{"compound": "In8AuSb", "space_group": "C222", "method": "rSCAN", "average DOS within approximately ±0.2 eV of the Fermi level [states/eV per atom]": 0.424}